According to PBE0-D3(BJ)/SMD//B3LYP-D4, the aqueous cleavage of the Ge-O bond of Ge(OH)2F-OSiH3 (a cluster model of SiGe's oxide) by H3PO4 (3 further explicit waters, etchant at 1 mol/L, associative path) (remark: this method missed its lab check) has a ΔG of the product complex vs. separated reactants (25 °C) of 18.8 kJ mol⁻¹.
At the rev-vdW-DF2//r²SCAN+rVV10 level, the etch step (*O)2Si(CH3)2 + HF(g) + HF(g) → (*O)SiF(CH3)2 + *OH + HF(g) (HF breaking the Si-O back bond, with a second HF as the proton's relay) on non-crystalline SiO$_{2}$ carrying 4.1 Si-CH$_{3}$ moieties per nm² (at the Si that starts bonded to O at 1.64, O at 1.65, C at 1.84 and C at 1.85 Å, whose 1.65 Å bond breaks, 1.45 nm² cell) (remark: not checked against measurements; a better way to the gas may need less; may include the release of crowding strain; one patch of a glass that a learned potential made; one site of one small amorphous model) shows an E$_{des}$ of the gaseous product of 0.14 eV.
According to RPBE//rev-vdW-DF2, the reaction SiF* + H* → HF* + Si* on Si-terminated Mo3Si(110) has an activation energy E$_{a}$ (reference: reactants adsorbed separately) of 1.75 eV.
At the r²SCAN with HSE06 band edges level, interstitial Mo in tetragonal barium titanium oxide (in the growth that favours it most, with chemical potentials relative to the elements of 0 eV for Mo) (remark: the perfect host is probably unstable at 0 K; a lower state may be missing; an unsure finite-size correction; not checked against measurements) shows a defect formation energy of the +6 charge state for E$_{F}$ at the valence band edge of -7.71 eV.
According to r²SCAN, interstitial O in rutile SnO2 in P42/mnm (charge 0, C2 symmetry, atom: the defect's O, with 1 O and 2 Sn as neighbours) has a largest wavenumber from the one-atom partial Hessian (rest of the lattice frozen) of 680 cm^-1, an Einstein-oscillator wavenumber ν̃_E for one atom vibrating along its second-stiffest axis in an otherwise rigid lattice of 500 cm^-1 and an Einstein wavenumber along the softest principal axis (all other atoms fixed) of 291 cm^-1.
According to r²SCAN, C at the Σ7 (321)[-111] symmetric tilt grain boundary in bcc Mo (one solute atom per 0.93 nm²) (remark: this method missed its lab check) has a segregation energy at the most stable site, relative to an interstitial site in bulk Mo (negative = favorable segregation) of -1.85 eV.
At the DD-RSH-CAM level, a Mo substitutional on Al in GaAl$_{7}$N$_{8}$ in No. 8 (an ordered alloy, on the 4b site with 4 N neighbours at a mean 1.89 Å) (remark: less sure for a partly filled d or f shell) shows a (3+/2+) defect level above the top of the valence band of 1.37 eV, a (3+/2+) defect level below the bottom of the conduction band of 4.62 eV, a (2+/+) defect level above the top of the valence band of 1.95 eV, a (2+/+) defect level below the bottom of the conduction band of 4.03 eV, a (+/0) defect level above the top of the valence band of 4.18 eV and a (+/0) defect level below the bottom of the conduction band of 1.81 eV.
At the r²SCAN+rVV10 level, one Cr atom on free-standing monolayer 1H-MoSe2 with two neighbouring empty Se columns (where it lands, in a periodic sheet of 77 atoms) shows a HOMO energy relative to the vacuum level on the atom's side of -5.04 eV and a lowest unoccupied level relative to vacuum on the atom side of -4.69 eV.
According to PBE0-D3(BJ), the gas-phase reaction BCl2(NHEt) → BCl2(NH2) + C2H4 has an imaginary frequency of the transition state (absolute value) of 1954 cm^-1, a breaking C-H bond length in the transition state of 1.316 angstrom, a breaking N-C bond length in the transition state of 2.137 angstrom and a N-H distance of the forming bond at the TS of 1.490 angstrom.
At the optB88-vdW//rev-vdW-DF2 level, the reaction cyclo[C(CH2CH3)(O)CHCHCHCH]* → (EtCp)* + O* on Ir(111) (remark: not checked against measurements) shows an energy change of the surface reaction, each species adsorbed on its own of -0.39 eV.
At the RPBE level, the (31-42) twin boundary in WC-type TaN (remark: not checked against measurements; a lower structure may exist; may not be converged; the cut leaves faces that lie above the crystal's plain ones) shows a separation energy of 2.96 J m⁻².
According to RPBE + dilute-defect thermodynamics with r²SCAN vibrations, a vacancy on the Zr sublattice in zirconium trialuminide in No. 139 (D023 structure) (remark: the same calculation in r2SCAN missed its lab check on diffusion in compounds) has a log10 c$_{eq}$ (per lattice site) at 400 °C, stoichiometric composition of -10.3, a log10 c$_{eq}$ (per lattice site) at 400 °C, Al-rich by 0.2 at.% of -3.1 and a log10 c$_{eq}$ (per lattice site) at 400 °C, Zr-rich by 0.2 at.% of -16.1.